DFT results

PBE predicts that ordered NiGe0.5Si0.5(1 0 0) surface in P21 (9.3 Å film) has a mean distance to the nearest neighbour of 2.354 Å, a distance between the film's outermost nuclei of 8.193 Å and a shortest distance between two atoms of 2.270 Å.
PBEsol gives a two-dimensional crystal of ScSb2Se4Br a mean distance to the nearest neighbour of 2.629 Å, a height between the outermost atoms of 5.383 Å, a lattice constant a of 3.895 Å, a lattice constant b of 17.80 Å and a mean distance from Sc to its 6 nearest neighbours of 2.696 Å.
PBEsol gives the (11-20) facet of TiWTaC3 (titanium tungsten tantalum carbide) in P3m1 (4.6 Å film) a mean distance to the nearest neighbour of 2.093 Å, a distance between the film's outermost nuclei of 3.243 Å and a shortest distance between two atoms of 2.035 Å.
PBEsol gives PbSb2O6-type calcium metaantimonate(11-20) surface (10.5 Å film) a mean distance to the nearest neighbour of 2.003 Å, a distance between the film's outermost nuclei of 9.882 Å and a shortest distance between two atoms of 1.868 Å.
PBEsol predicts that intermetallic InSn(0 1 0) surface in C2/m (8.5 Å film) has a mean distance to the nearest neighbour of 3.216 Å, a distance between the film's outermost nuclei of 6.478 Å and a shortest distance between two atoms of 3.151 Å.
PBE gives intermetallic NiCuAl3(11-20) surface in P3m1 (4.1 Å film) a mean distance to the nearest neighbour of 2.450 Å, a distance between the film's outermost nuclei of 2.204 Å and a shortest distance between two atoms of 2.435 Å.
PBE predicts that the (010) surface of Hg2ZnTe3 in Imm2 (6.9 Å film) has a mean distance to the nearest neighbour of 2.733 Å, a distance between the film's outermost nuclei of 4.740 Å and a shortest distance between two atoms of 2.677 Å.
PBE gives MnP-type platinum monosilicide(0 1 0) surface (5.5 Å film) a mean distance to the nearest neighbour of 2.397 Å, a distance between the film's outermost nuclei of 3.513 Å and a shortest distance between two atoms of 2.383 Å.
PBEsol predicts that the (10-11) surface of Ba2N in R-3m (6.7 Å film) has a mean distance to the nearest neighbour of 2.561 Å, a distance between the film's outermost nuclei of 4.482 Å and a shortest distance between two atoms of 2.555 Å.
PBE+D3(BJ) gives a two-dimensional crystal of BiSbSeTe2 in R3m (1 layer) a mean distance to the nearest neighbour of 3.005 Å, a height between the outermost atoms of 7.177 Å and a lattice constant a of 4.210 Å.
r2SCAN predicts that the (0 1 0) facet of Rb2Pd3Se4 (rubidium palladium selenide) in Fddd (8.3 Å film) has a mean distance to the nearest neighbour of 2.659 Å, a distance between the film's outermost nuclei of 6.982 Å and a shortest distance between two atoms of 2.372 Å.
PBEsol predicts that copper indium oxide(11-20) surface in R3m (5.1 Å film) has a mean distance to the nearest neighbour of 1.979 Å, a distance between the film's outermost nuclei of 3.603 Å and a shortest distance between two atoms of 1.871 Å.
PBE gives aluminium tantalate(1 1 0) surface in I41md (6.9 Å film) a mean distance to the nearest neighbour of 1.883 Å, a distance between the film's outermost nuclei of 6.551 Å and a shortest distance between two atoms of 1.859 Å.
LDA gives the (11-20) surface of MnTe in P63/mmc (4.0 Å film) a mean distance to the nearest neighbour of 2.551 Å, a distance between the film's outermost nuclei of 2.805 Å and a shortest distance between two atoms of 2.547 Å.
r2SCAN gives intermetallic TlBi(1 1 0) surface in F-43m (14.5 Å film) (remark: doubtful: the cells may differ in a second way, such as a distortion that only some of them made, so their differences needn't come from the stated change) a mean distance to the nearest neighbour of 2.971 Å.
r2SCAN gives TiTaGe2Si2(1 0 0) surface in C2 (6.4 Å film) a mean distance to the nearest neighbour of 2.576 Å, a distance between the film's outermost nuclei of 4.527 Å and a shortest distance between two atoms of 2.513 Å.